According to DD-PBE0 on HSE06 geometries, an Al–vacancy defect pair (Al_Ga–V_Ga) in wurtzite gallium nitride (charge 0, spin 3/2, about Cs symmetry, nucleus: Ga with 4 N at 1.92 to 1.96 Å, 1.92 Å from the atom with the most spin, mean of 2 alike, the lower in isotropic coupling's size of 2 such) has a ⁶⁹Ga quadrupole coupling constant of 8.31 MHz and a Voronoi atomic spin population ρ of -0.004 electrons.

At the r2SCAN+rVV10 level, the reaction O-H* + RuO4 → O-RuO3(OH)* at a full inhibitor layer of trimethoxy(phenyl)silane (bound by SiPh(OMe)3 + H* → SiC8H11O2* + CH4O; 2.1 per nm²), less one molecule per cell, on amorphous SiO2 surface with an OH density of 4.1 nm⁻² (1.45 nm² periodic slab model) (remark: not checked against measurements; one patch of a glass that a learned potential made; the reference layer relaxed to a lower form; the slab has a lower form) shows a reaction energy before product desorption, relative to the separated reactants of 0.86 eV.

According to RPBE on r2SCAN+rVV10 geometries, one Ti atom on free-standing monolayer 1H-MoS2 with a 21.8° tilt boundary of pentagons and heptagons, with Mo-Mo bonds (remark: the same calculation in r2SCAN+rVV10 missed its lab check) has an E_bind at the most favourable binding site, free-atom reference, positive when bound of 5.25 eV, a transition-state energy for penetration relative to the free atom of -4.08 eV, an energy of the most strongly bound site measured from the adatom state on the pristine sheet of -3.17 eV and an energy change from an adatom on the pristine sheet to the transition state for crossing the sheet of -2.00 eV.

According to PBEsol with spin-orbit coupling, 1L-SnSe in the SnS-type phase (optimized from a polar starting geometry) (remark: not checked against measurements; it has no polar well) has a valence-band maximum (VBM) energy referenced to the upper vacuum level, at a fraction 0.80 of the path from Γ to Y of -4.152 eV and an energy of the conduction band bottom at 0.84 of the Γ-to-Y line with the top-side vacuum level set to zero of -3.552 eV.

At the ωB97M-V/C-PCM//B3LYP-D4 level, the aqueous cleavage of the Ge-F bond of [GeF4-F]⁻ by water (helped by HF) (3 further explicit waters, etchant at 1 mol/L, associative path) (remark: this method missed its lab check) shows a G_rel of the reactant complex (RC) at 25 °C, with the infinitely separated reactants set to zero of 32.7 kJ mol⁻¹, a ΔG_TS1 relative to the sum of the isolated reactants (Ge–O bond making, T = 25 °C) of 35.6 kJ mol⁻¹, a relative Gibbs energy of the intermediate adduct (25 °C, separated reactants taken as zero) of -10.8 kJ mol⁻¹, a ΔG(TS2, Ge–F cleavage + 4 H transfers) vs. separated reactants at 25 °C of 49.7 kJ mol⁻¹ and a Gibbs free energy change from the separated reactants to the product complex at 25 °C of 35.1 kJ mol⁻¹.

At the r2SCAN+rVV10 level, the reaction Si2H6(g) → SiH3* + SiH3* (dissociative adsorption; SiH3 goes to the As atom and SiH3 to the Si atom) at the two atoms of one dimer (bare Si and bare As) on Si(001)-(2×1):H surface, apart from the reacting sites (2.36 nm² simulation cell) shows a zero-point energy correction to the activation energy from the adsorbed state of -0.06 eV, a zero-point vibrational energy (ZPVE) correction to the TS energy, relative to the separated reactants of -0.03 eV, a zero-point energy correction to the adsorption energy before reaction of 0.03 eV and a ΔZPE of reaction (separated reactants → product) of 0.04 eV.

At the ωB97M-V/SMD//B3LYP-D4 level, the transformation of HF plus SiF(NH2)2(NHSiH3) into SiH3(NH2) plus SiF2(NH2)2 under aqueous conditions (1 mol dm⁻³ in pure water, undissociated forms, no explicit solvent) (remark: checked against only a few measurements; the continuum hydrates HF too weakly) shows a ΔG of reaction (25 °C) of -77.1 kJ mol⁻¹ and an electronic reaction energy of -70.9 kJ mol⁻¹.

According to DFT-PBEsol, a 3-atom Cu cluster adsorbed on H-passivated Ge(100)-2×1, one H bonded to every dimer atom (lowest-energy isomer identified, without surface reaction) (remark: the same calculation in r2SCAN+rVV10 missed its lab check; an atom lies within the surface; includes the cost of raising sunken adatoms to the surface; rests on an intact structure that is metastable against reacting with the surface; the flat form isn't level) has a −E_form per atom of the adsorbed cluster, relative to isolated adatoms (positive = stable) of 0.44 eV and an energy cost of splitting off one atom as an isolated adatom of 0.76 eV.

At the HSE06 on r2SCAN geometries level, an O atom (bonded to 2 In and 1 Ga at 1.85 to 2.08 Å) in non-crystalline InGaZnO4 (melt-quench model no. 8, without defects) (remark: such values missed their lab check; a learned potential made the glass) shows a ¹⁷O quadrupole coupling constant (C_Q) of 4.78 MHz.

According to r2SCAN+rVV10, Ti(OMe)4 adsorbed on bare C54-TiSi2(001) (coverage 0.64 per nm², intact) (remark: not checked against measurements; the thin slab distorts; counts from the monomer, though the vapour can be largely dimers; the surface is metastable, as it has a lower form; a bond of the surface opens) has an E_ads (negative for stable adsorption) of -3.87 eV.

At the RPBE//r2SCAN+rVV10 level, the removal of one surface atom as AsCl3(g) on GaAs(110) slab, initially bare, with Cl surface coverage of 5.9 atoms per square nanometre (in-plane supercell area: 1.35 nm2) (remark: not checked against measurements; a rebuilt layer, which a real surface needn't reach; an upper bound) shows a minimum removal energy over the sites sampled, any ligands coming from the surface of 3.31 eV.

According to harmonic transition-state theory on optB88-vdW//rev-vdW-DF2, CH3C(CH2)(CH3)NH2(ads) → CH3C(CH)(CH3)NH2(ads) + H(ads) on the Mo(110) surface (remark: the same calculation in rev-vdW-DF2 missed its lab check on barriers) has a log10 of the forward rate constant in s⁻¹ at 200 °C of 8.9, a log10 of the forward rate constant in s⁻¹ at 300 °C of 9.6, a log10 of the forward rate constant in s⁻¹ at 400 °C of 10.1 and a log10 of the reverse rate constant in s⁻¹ at 300 °C, per site at unit coverages of 3.5.

At the r2SCAN+rVV10 level, a free-standing (111) film of 5 cation layers cut from monoclinic (P21/c) ZrO2 (1×2 cell, bare) (remark: the same calculation in HSE06 missed its lab check; the k-mesh can miss a band edge) shows an average bulk-referenced IP of the two surfaces of 7.20 eV.

According to DFT (r2SCAN), an O atom (bonded to 4 Zn; 3.13 Å from the defect) at an O vacancy (charge 0; the missing O was bonded to 4 Zn; nearest metals Zn at 1.5 Å, Zn at 1.8 Å, Zn at 1.9 Å, Zn at 3.2 Å and Zn at 3.3 Å) in amorphous phase of In-Ga-Zn-O with 1:1:4 cation stoichiometry (remark: not checked against measurements; a learned potential made the glass; with the core hole its sign may differ) has an O 1s binding energy shift without final-state effects, relative to the O average in the defect-free film of 0.00 eV and an initial-state O 1s core-level binding energy shift relative to the same atom in the defect-free structure of 0.00 eV.

According to rev-vdW-DF2//r2SCAN+rVV10, the reaction O-H* + AlEt3 → O-AlEt2* + C2H6 (first ligand exchange) on hydroxylated monoclinic HfO2(-111), with 2.3 terminal OH and 2.3 bridging OH per nm² (1.31 nm² cell) (remark: not checked against measurements; other bonds change too) has an overall reaction energy, from separated reactants to separated products of -2.81 eV and a reaction energy to the adsorbed product state, referenced to the separated reactants, before desorption of -2.32 eV.

According to DFT-PBEsol, diffusion of the Ru vacancy along the Σ9 (221)[1-10] symmetric tilt grain boundary in CsCl-type RuAl (remark: not checked against measurements) has a migration barrier along [1-10] of 1.81 eV, a migration barrier along [11-4] of 2.91 eV, a migration barrier along the easiest direction, referenced to bulk of -0.38 eV and a migration barrier in the easiest direction minus the bulk's, plus the segregation energy of -1.25 eV.